## monolayer MoS2 on a polar monolayer of CuInP2S6, 2×2 on 1×1 cells, the polar layer strained to fit, the polar layer's dipole towards MoS2, which lies on its side with the Cu
rev-vdW-DF2 with spin-orbit coupling results
remark: not checked against measurements
valence band maximum relative to the vacuum above (at K in the supercell's folded zone): -6.095 eV
proportion of the valence-band-edge state localised in layer 1 from the bottom: 0.00 %
proportion of the valence-band-edge state localised in layer 2 from the bottom: 100 %
conduction band minimum at the supercell Γ point relative to the vacuum level above: -4.858 eV
layer 1 character of the conduction-band minimum (bottom layer = 1): 94 %
layer 2 character of the conduction-band minimum (bottom layer = 1): 6 %

## aqueous Si(OH)2-O in the ring Si(OH)2O(Si(OH)2O)2, starting structure, before any attack on the bond at the dash
B3LYP-D4/C-PCM results
silicon–oxygen separation along the bond to the leaving group: 1.641 angstrom

## surface reaction MoO2Br2(ads) + SiH3(ads) → MoO2Br(ads) + SiH3Br(ads) on Mo(111)
RPBE//rev-vdW-DF2 results
remark: only an estimate, as no saddle converged
E_act vs. separately adsorbed reactants: 1.98 eV

## SiF4 adsorbed on bare monoclinic HfO2(-111), coverage 0.76 per nm², reacted: split into SiF3 (on Hf and O) and F (on Hf), 1 Si-F bond opened
r2SCAN+rVV10 results
remark: not checked against measurements; other products may be lower
adsorption energy with surface reaction, referenced to the gas-phase molecule (exothermic negative): -2.41 eV

## filled Re3B-type V3PN, no grain boundaries, completely diffuse surface scattering, orientation average
r2SCAN + a Boltzmann size-effect model results
remark: not checked against measurements; its bulk resistivity comes from a calculation that missed its lab check; the mean free path is too short for Boltzmann transport to be reliable
electrical resistivity as a 5 nm thin film at 295 K: 80.0 μΩ cm
electrical resistivity as a 10 nm thin film at 295 K: 73.5 μΩ cm
electrical resistivity as a 20 nm thin film at 295 K: 70.5 μΩ cm
electrical resistivity as a 50 nm thin film at 295 K: 68.8 μΩ cm

## A-lanthana, Gd at the La position
DD-RSH-CAM results
remark: this charge state isn't settled
shortest Gd–O separation, defect charge -2: 2.23 angstrom
Δr(Gd) from the lattice site, q = -2: 0.09 angstrom

## β-phase ZrF4(100), ligand transfer F* + Hacac → acac* + HF, which hands acac to a top Zr atom (originally bonded to 6 F), lateral cell area of 1.54 nm²
r2SCAN+rVV10 results
remark: this method missed its lab check on barriers
barrier height measured from the adsorbed state: 0.65 eV
transition-state energy vs. reactants at infinite separation: -1.29 eV
barrier for the reverse step, starting from the adsorbed products: 0.23 eV
overall energy barrier, desorption included (largest energy rise from any state to any later state): 0.94 eV

## C segregant at the O-terminated Cu(111)/SiO2(0001) coincidence interface (SiO2 as α-quartz), one impurity atom per 0.66 nm², near-coincidence match of 4:1 surface cells, in-plane rotation 0°, misfit accommodated by straining SiO2 2.8% and 2.8%
DFT-r2SCAN results
remark: this method missed its lab check; an idealized interface, with no sites tried inside the SiO2; a lower, rearranged form isn't counted; the fracture surfaces are metastable; the conductor would break within itself first; the bare oxygen-rich face may have a lower form
solute-induced change in the work of separation per solute atom in the Rice-Wang model, solute on the Cu side after fracture (negative = embrittling): -0.69 eV
areal change in interface separation energy caused by the solute, solute left on the Cu surface: -0.17 J m⁻²

## an N dangling bond (backed by three Ga) near the interface of Si3N4 on the polar faces of GaN, 0.8 Å into the GaN from interface 2, the N face, (000-1), of GaN against Si3N4, total charge 0, reaction: N-H + H′2 → N-H′ + HH′
HSE06 + transition-state theory with a kT/h prefactor results
remark: one path at one site in one model; more than one step, with one saddle converged; not checked against measurements
log10(kf/s⁻¹) with zero-point energy correction at 125 °C: -9.3
log10(kf/s⁻¹) with zero-point energy correction at 400 °C: 0.0
log10 kr (s⁻¹, ZPE-corrected, T = 125 °C): -9.3
log10 kr (s⁻¹, ZPE-corrected, T = 400 °C): 0.0

## amorphous In-Ga-Zn oxide (In:Ga:Zn = 3:1:1), In atom (bonded to 5 O at 2.03 to 2.56 Å), defect-free, quenched sample 2
LAK on r2SCAN geometries results
remark: such values missed their lab check, which had only other elements; a learned potential made the glass
¹¹⁵In NQCC (C_Q): -268 MHz

## monoclinic gallium(III) oxide, Ga self-interstitial, defect charge +3, Ga site with CN = 6, host d(Ga–O) = 1.94–2.08 Å
DFT-r2SCAN results
remark: such values missed their lab check
mean initial-state O 1s binding energy shift of 2 atoms at 2.0 Å from the defect centre, relative to the pristine crystal: 1.67 eV
defect-induced change in the 1s binding energy of one oxygen atom 2.1 Å from the center of the defect (initial-state model, relative to the perfect crystal): 1.45 eV
initial-state O 1s ΔBE referenced to the defect-free host (1 atom, distance to defect center 2.2 Å, algebraic minimum over 2 nonequivalent sites at that distance): 1.56 eV
O 1s BE(defective) − BE(pristine), initial state only, 2-atom mean for the higher-valued of 2 kinds of site at 2.2 Å from the defect centre: 1.71 eV
initial-state O 1s ΔBE referenced to the defect-free host (1 atom, distance to defect center 3.4 Å, algebraic minimum over 2 nonequivalent sites at that distance): 1.96 eV
O 1s BE shift vs. defect-free bulk in the initial-state approximation (single atom 3.4 Å from the defect centre, higher-valued of 2 environments at this distance): 2.04 eV

## α-cristobalite SiO2(101) slab bearing 4.9 single silanols (≡Si-OH) per square nanometer of surface, band of the bend of OH bonded to Si (the higher in wavenumber of 2 such; one mode per cell) at the reacting site after the step O-H* + SiPh(OMe)3 → O-SiPh(OMe)2* + MeOH, lateral cell size 1.6 nm²
rev-vdW-DF2 results
remark: not checked against measurements; the product may have lower forms
IR band intensity per simulation cell (electric field along the surface normal): 8.4 km/mol

## reaction Ru(tmm)(CO)3* → Ru(CH2C(CH)CH2)(CO)3* + H* on Ru(0001), tmm: trimethylenemethane
harmonic transition-state theory on rev-vdW-DF2 results
remark: this method missed its lab check on barriers; a ligand is bound by another atom than usual
log10(k_rev/s⁻¹) at 300 °C, per site at unit coverages: 1.8

## aqueous GeF3-OGe(OH)3 + HF + H3O⁺ reaction (Ge–O cleavage, GeO2 cluster model), associative route in 1 M pre-associated etchant with 3 extra explicit solvent waters
B3LYP-D4/C-PCM results
remark: this method missed its lab check
Gibbs free energy increase at 25 °C between the two points that define the ωB97M-V barrier: 37.1 kJ mol⁻¹

## gas-phase DEA channel Cd(OH)2 + e⁻ → Cd(OH) + OH⁻
ωB97M-V//ωB97X-D3(BJ) results
remark: not checked against measurements
0 K thermochemical limit for the reaction: 1.82 eV

## isolated system of one neutral neon atom and one neutral indium atom, lowest electronic state found, relative to the separated-atom limit
scalar-relativistic LDA results
remark: not checked against measurements
interatomic potential at 1.1 Å: 54.19 eV
interatomic potential at 1.2 Å: 33.98 eV
interatomic potential at 1.3 Å: 21.37 eV
interatomic potential at 1.4 Å: 13.54 eV
interatomic potential at 1.5 Å: 8.655 eV
interatomic potential at 1.6 Å: 5.584 eV